Computed values

| formula | symmetry | method | result |
|---|---|---|---|
| YSc2AlO (yttrium scandium aluminum oxide) | P4/mmm | r2SCAN | imaginary part of the dielectric constant due to interband transitions at 0.5 eV 0.11; imaginary part of the dielectric constant due to interband transitions at 0.75 eV 6.2; imaginary part of the dielectric constant due to interband transitions at 1 eV 13; imaginary part of the dielectric constant due to interband transitions at 1.25 eV 18; imaginary part of the dielectric constant due to interband transitions at 1.5 eV 24; imaginary part of the dielectric constant due to interband transitions at 2 eV 26 |
| LaAu2Si2 (lanthanum gold silicide) | I4/mmm | r2SCAN | imaginary part of the dielectric constant due to interband transitions at 3 eV 16; imaginary part of the dielectric constant due to interband transitions at 5 eV 7.2 |
| CaPd2Al2 intermetallic | P4/nmm | r2SCAN | imaginary part of the dielectric constant due to interband transitions at 3 eV 3.9; imaginary part of the dielectric constant due to interband transitions at 5 eV 5.2 |
| MgCu8Zn2 intermetallic | Immm | r2SCAN | imaginary part of the dielectric constant due to interband transitions at 0.5 eV 134; imaginary part of the dielectric constant due to interband transitions at 0.75 eV 57; imaginary part of the dielectric constant due to interband transitions at 1 eV 28; imaginary part of the dielectric constant due to interband transitions at 1.25 eV 15; imaginary part of the dielectric constant due to interband transitions at 1.5 eV 8.1; imaginary part of the dielectric constant due to interband transitions at 2 eV 4.4 |
| MnCo2 intermetallic | Fd-3m | r2SCAN | imaginary part of the dielectric constant due to interband transitions at 3 eV 17; imaginary part of the dielectric constant due to interband transitions at 5 eV 6.2 |
| TaSe2 (tantalum selenide) | C2/m | r2SCAN+rVV10 | imaginary part of the dielectric constant due to interband transitions at 0.5 eV 16; imaginary part of the dielectric constant due to interband transitions at 0.75 eV 14; imaginary part of the dielectric constant due to interband transitions at 1 eV 15; imaginary part of the dielectric constant due to interband transitions at 1.25 eV 17; imaginary part of the dielectric constant due to interband transitions at 1.5 eV 20; imaginary part of the dielectric constant due to interband transitions at 2 eV 11 |
| SrMgGaGe2 (strontium magnesium gallium germanide) | I-4m2 | r2SCAN | imaginary part of the dielectric constant due to interband transitions at 0.5 eV 23; imaginary part of the dielectric constant due to interband transitions at 0.75 eV 20; imaginary part of the dielectric constant due to interband transitions at 1 eV 10; imaginary part of the dielectric constant due to interband transitions at 1.25 eV 16; imaginary part of the dielectric constant due to interband transitions at 1.5 eV 15; imaginary part of the dielectric constant due to interband transitions at 2 eV 21 |
| K2PdVSe4 (potassium palladium vanadium selenide) | Fddd | r2SCAN+rVV10 | imaginary part of the dielectric constant due to interband transitions at 3 eV 5.9; imaginary part of the dielectric constant due to interband transitions at 5 eV 4.1 |